First-principles data

Compound	Case	Method	Remark	Result
bare TiN(100)	reaction [C8H17O3P]H* + MoCl5 → [C8H17O3P]MoCl4* + HCl at a full inhibitor layer of octylphosphonic acid (bound by OctPO3H2 → PC8H18O3* + ½ H2; 5.0 per nm²), 1.78 nm² cell, gas at 10 Pa	transition-state theory on r2SCAN+rVV10	not checked against measurements; with estimated vibrations	Arrhenius activation energy of desorption of the gaseous product (400 °C) 0.54 eV; log10 of the prefactor of desorption of the gaseous product in s⁻¹ (400 °C) 16.7; log10 of the rate constant of desorption of the gaseous product in s⁻¹ (400 °C) 12.6
a-HfO₂ with 6.7 F/nm²	reaction [C4H9S]* + MoO2Cl2 → Cl* + [C4H9S]MoO2Cl at a full inhibitor layer of butanethiol (bound by BuSH + F* → C4H9S* + HF; 4.2 per nm²), surface cell area 1.19 nm², p = 10 Pa	transition-state theory on HSE06-D3(BJ)//r2SCAN+rVV10	not checked against measurements; one patch of a glass that a learned potential made; the slab has a lower form; with estimated vibrations	Arrhenius activation energy of desorption of the gaseous product (400 °C) 1.43 eV; log10 of the rate constant of desorption of the gaseous product in s⁻¹ (400 °C) 9.0
a-Al₂O₃ (7.2 OH/nm²)	reaction O-H* + MoO2Cl2 → O-MoO2Cl* + HCl at a full inhibitor layer of butylsilane (bound by SiH3(nBu) + H* → SiC4H11* + H2; 2.7 per nm²), less one molecule per cell,, surface cell area 1.11 nm², p = 10 Pa	transition-state theory on ωB97M-V//r2SCAN+rVV10	not checked against measurements; one patch of a glass that a learned potential made; the separated products may be too high; the slab has a lower form; with estimated vibrations	Arrhenius activation energy of desorption of the gaseous product (400 °C) 0.39 eV; log10 of the rate constant of desorption of the gaseous product in s⁻¹ (400 °C) 13.1
amorphous Si₃N₄ surface with 4.3 NH₂ nm⁻² and 4.3 NH nm⁻²	reaction N-H* + HfCl4 → N-HfCl3* + HCl at a full inhibitor layer of (3-aminopropyl)triethoxysilane (bound by APTES → SiC9H22NO3* + H*; 1.7 per nm²), less one molecule per cell,, surface cell area 1.16 nm², p = 10 Pa	transition-state theory on optB88-vdW//r2SCAN+rVV10	not checked against measurements; its edge-sharing tetrahedra may be unusually reactive; one patch of a glass that a learned potential made; the separated products may be too high; the slab has a lower form; with estimated vibrations	Arrhenius activation energy of desorption of the gaseous product (250 °C) 0.73 eV; log10 of the rate constant of desorption of the gaseous product in s⁻¹ (250 °C) 8.8
Ru(0001) surface covered by disordered RuO₂ with 3.8 OH/nm² (Ru native-oxide model)	reaction C5H7O2* + H* → Hacac at a full inhibitor layer of acetylacetone (enol) (bound by Hacac + OH* → C5H7O2* + H2O; 2.5 per nm²), slab cell with a surface area of 1.57 nm²	transition-state theory on r2SCAN+rVV10	this method missed its lab check on layers' densities and losses; one patch of a glass that a learned potential made; other bonds change too	Arrhenius activation energy of desorption of the gaseous product (250 °C) 1.18 eV; log10 of the prefactor of desorption of the gaseous product in s⁻¹ (250 °C) 19.6; log10 of the rate constant of desorption of the gaseous product in s⁻¹ (250 °C) 8.2
amorphous TiO2 with 4.1 OH per nm², carrying the product of O-H* + MoO2(acac)2 → O-MoO2(acac)* + Hacac	reaction MoO2(acac)* + H2 → MoHO2* + Hacac, 1.46 nm² cell, gas at 10 Pa	transition-state theory on ωB97M-V//r2SCAN+rVV10	not checked against measurements; one patch of a glass that a learned potential made; the precursor's own reaction is doubtful	Arrhenius activation energy of desorption of the gaseous product (250 °C) 1.21 eV; log10 of the rate constant of desorption of the gaseous product in s⁻¹ (250 °C) 6.5
Si(100)-(2×1) with one Si–NH₂ and one Si–H per dimer and all Si–NH₂ sites along the same edge of the row	reaction N-H* + MoCl5 → N-MoCl4* + HCl, surface cell area 1.18 nm², p = 10 Pa	transition-state theory on r2SCAN+rVV10	not checked against measurements; other bonds change too; the adsorbed by-product has given its proton to another atom	Arrhenius activation energy of desorption of the gaseous product (250 °C) 0.86 eV; log10 of the prefactor of desorption of the gaseous product in s⁻¹ (250 °C) 16.4; log10 of the rate constant of desorption of the gaseous product in s⁻¹ (250 °C) 8.2
methylated amorphous SiO2 (a model of SiOCH), with 2.8 Si-CH3 and 1.4 OH per nm², carrying the product of O-H* + CoCp2 → O-Co(C5H5)* + CpH	reaction Co(C5H5)* + H2 → CoH* + CpH, surface cell area 1.45 nm², p = 10 Pa	transition-state theory on rev-vdW-DF2//r2SCAN+rVV10	not checked against measurements; one patch of a glass that a learned potential made; the precursor's own reaction is doubtful; the slab may have a lower form	Arrhenius activation energy of desorption of the gaseous product (250 °C) 2.02 eV; log10 of the rate constant of desorption of the gaseous product in s⁻¹ (250 °C) -1.2
amorphous Si₂N₂O (1.7 NH₂/nm², 3.4 OH/nm², 3.4 NH/nm²)	reaction N-H* + MoCl5 → N-MoCl4* + HCl, surface cell area 1.18 nm², p = 10 Pa	transition-state theory on r2SCAN+rVV10	not checked against measurements; its edge-sharing tetrahedra may be unusually reactive; one patch of a glass that a learned potential made; the adsorbed by-product has given its proton to another atom; the slab has a lower form; with estimated vibrations	Arrhenius activation energy of desorption of the gaseous product (250 °C) 0.80 eV; log10 of the prefactor of desorption of the gaseous product in s⁻¹ (250 °C) 13.0; log10 of the rate constant of desorption of the gaseous product in s⁻¹ (250 °C) 5.4
amorphous WO3 with 4.1 OH per nm² (a model of tungsten's native oxide)	reaction C4H10O3P* + H2 → BuPO3H2 + H* at a full inhibitor layer of butylphosphonic acid (bound by BuPO3H2 + OH* → PC4H10O3* + H2O; 1.4 per nm²), 1.46 nm² cell, gas at 10 Pa	transition-state theory on ωB97M-V//r2SCAN+rVV10	r2SCAN+rVV10 missed its lab check on layers' densities and losses; one patch of a glass that a learned potential made; other bonds change too	Arrhenius activation energy of desorption of the gaseous product (250 °C) 1.10 eV; log10 of the rate constant of desorption of the gaseous product in s⁻¹ (250 °C) 10.1
bare CoSi2(111), ending in a Si-Co-Si trilayer	reaction [C6H6N]* + Ru(tmm)(CO)3 → [C6H6N]Ru(tmm)(CO)2* + CO (Ru(tmm)(CO)3 = tricarbonyl(trimethylenemethane)ruthenium) at a full inhibitor layer of aniline (bound by aniline → C6H6N* + H*; 3.6 per nm²), less one molecule per cell,, 1.10 nm² cell, gas at 10 Pa	transition-state theory on r2SCAN+rVV10	not checked against measurements; with estimated vibrations	Arrhenius activation energy of desorption of the gaseous product (250 °C) 1.73 eV; log10 of the prefactor of desorption of the gaseous product in s⁻¹ (250 °C) 16.4; log10 of the rate constant of desorption of the gaseous product in s⁻¹ (250 °C) -0.3
hydroxylated monoclinic ZrO2(-111), with 4.5 bridging OH per nm², carrying the product of O-H* + RuCpEt(CO)2 → O-RuEt(CO)2* + CpH	reaction RuEt(CO)2* + H2 → RuH(CO)2* + C2H6, surface cell area 1.33 nm², p = 10 Pa	transition-state theory on HSE06-D3(BJ)//r2SCAN+rVV10	not checked against measurements; the reference surface relaxed to a lower form	Arrhenius activation energy of desorption of the gaseous product (250 °C) 0.30 eV; log10 of the rate constant of desorption of the gaseous product in s⁻¹ (250 °C) 11.3
amorphous MoO₃ with 4.1 × 10¹⁴ OH/cm² (model of Mo native oxide)	reaction [C2H5O]* + MoO2Cl2 → Cl* + [C2H5O]MoO2Cl at a full inhibitor layer of ethanol (bound by EtOH + OH* → C2H5O* + H2O; 3.4 per nm²), surface cell area 1.46 nm², p = 10 Pa	transition-state theory on optB88-vdW//r2SCAN+rVV10	not checked against measurements; one patch of a glass that a learned potential made; with estimated vibrations	Arrhenius activation energy of desorption of the gaseous product (400 °C) 0.95 eV; log10 of the rate constant of desorption of the gaseous product in s⁻¹ (400 °C) 12.2
4H-SiC(0001) surface with one OH group bonded to each topmost Si	reaction Mo(PhEt)2 → Mo(PhEt)* + PhEt (Mo(PhEt)2 = bis(ethylbenzene)molybdenum), surface cell area 0.98 nm², p = 10 Pa	transition-state theory on HSE06-D3(BJ)//r2SCAN+rVV10	not checked against measurements; its electronic state is in doubt; on the hexagonally stacked one of this polytype's two terraces; the path was followed in a higher electronic state	Arrhenius activation energy of desorption of the gaseous product (250 °C) 0.63 eV; log10 of the rate constant of desorption of the gaseous product in s⁻¹ (250 °C) 11.2
amorphous Ta2O5 with 4.7 OH per nm², carrying the product of O-H* + MoOCl4 → O-MoOCl3* + HCl	reaction MoOCl3* + H2 → MoHOCl2* + HCl, 1.27 nm² cell, gas at 10 Pa	transition-state theory on ωB97M-V//r2SCAN+rVV10	not checked against measurements; one patch of a glass that a learned potential made; the precursor's own reaction is doubtful; the slab has a lower form	Arrhenius activation energy of desorption of the gaseous product (250 °C) 0.24 eV; log10 of the rate constant of desorption of the gaseous product in s⁻¹ (250 °C) 12.5
clean (111) surface of platinum	reaction C5H7O2* + H2 → Hacac + H* at a full inhibitor layer of acetylacetone (enol) (bound by Hacac → C5H7O2* + ½ H2; 2.4 per nm²), surface cell area 1.67 nm², p = 10 Pa	transition-state theory on rev-vdW-DF2//r2SCAN+rVV10	r2SCAN+rVV10 missed its lab check on layers' densities and losses	Arrhenius activation energy of desorption of the gaseous product (250 °C) 0.77 eV; log10 of the rate constant of desorption of the gaseous product in s⁻¹ (250 °C) 10.7
clean (110) surface of tungsten	reaction C6H5S* + H2 → PhSH + H* at a full inhibitor layer of benzenethiol (bound by PhSH → C6H5S* + ½ H2; 2.0 per nm²), surface cell area 1.48 nm², p = 10 Pa	transition-state theory on r2SCAN+rVV10	this method missed its lab check on layers' densities and losses	Arrhenius activation energy of desorption of the gaseous product (250 °C) 2.83 eV; log10 of the prefactor of desorption of the gaseous product in s⁻¹ (250 °C) 18.8; log10 of the rate constant of desorption of the gaseous product in s⁻¹ (250 °C) -8.5
clean (0001) surface of ruthenium	reaction C4H11OSi* + H2 → SiMe3(OMe) + H* at a full inhibitor layer of methoxytrimethylsilane (bound by SiMe3(OMe) → SiC4H11O* + ½ H2; 2.5 per nm²), surface cell area 1.57 nm², p = 10 Pa	transition-state theory on optB88-vdW//r2SCAN+rVV10	r2SCAN+rVV10 missed its lab check on layers' densities and losses; some of the layer's molecules broke further as it was packed	Arrhenius activation energy of desorption of the gaseous product (250 °C) 0.81 eV; log10 of the rate constant of desorption of the gaseous product in s⁻¹ (250 °C) 10.2
hydroxylated h-La₂O₃(0001) with 10.0 OH nm⁻²	reaction O-H* + HfCl4 → O-HfCl3* + HCl, surface cell area 1.20 nm², p = 10 Pa	transition-state theory on ωB97M-V//r2SCAN+rVV10	not checked against measurements; other bonds change too; the slab has a lower form; the surface has many forms, and lower ones may exist	Arrhenius activation energy of desorption of the gaseous product (250 °C) 0.42 eV; log10 of the rate constant of desorption of the gaseous product in s⁻¹ (250 °C) 11.3
bare C54-TiSi2(001)	reaction C2H5O* + H2O → EtOH + OH* at a full inhibitor layer of ethanol (bound by EtOH → C2H5O* + H*; 5.1 per nm²), 1.57 nm² cell, gas at 10 Pa	transition-state theory on r2SCAN+rVV10	this method missed its lab check on layers' densities and losses; other bonds change too; the reference surface relaxed to a lower form; the slab has a lower form; the surface rearranged as it relaxed	Arrhenius activation energy of desorption of the gaseous product (250 °C) 0.99 eV; log10 of the prefactor of desorption of the gaseous product in s⁻¹ (250 °C) 17.4; log10 of the rate constant of desorption of the gaseous product in s⁻¹ (250 °C) 7.8